SrCaNF (R3m, no. 160), (11-20)-oriented surface, 9.0 Å thin film by PBEsol => calculated smallest direct gap 0.815 eV
ordered K$_{0.6}$Na$_{0.4}$I (Immm, no. 71), (010)-oriented surface, 13.7 Å thin film by HISS => calculated smallest direct gap 5.190 eV
HgSbTeI (Cm, no. 8), (010)-oriented surface, 10.6 Å thin film by HSE06 => calculated smallest direct gap 1.412 eV
HBiSe$_{2}$O$_{6}$ (Cmc2$_{1}$, no. 36), two-dimensional (2D) nanosheet, 1-layer slab by HSE06+D3(BJ) => calculated smallest direct gap 5.130 eV
ScSiSe3 (R-3), sheet, 1 layer by HSE06+D3(BJ) => calculated smallest direct gap 2.239 eV, directional harmonic mean hole mass ⟨1/m$_{h}$*⟩⁻¹ 0.299 m0
Sc2InN3 (Pmmn), (100) surface, 9.6 Å film by LDA => calculated smallest direct gap 0.300 eV
PH$_{4}$Br (P4/nmm, no. 129), two-dimensional (2D) nanosheet, layer count 3 by HSE06+D3 => calculated smallest direct gap 4.632 eV
Cd$_{6}$SSe$_{4}$Te (C2, no. 5), (100)-oriented surface, 6.5 Å thin film by GW (G0W0 from r2SCAN) => calculated smallest direct gap 3.211 eV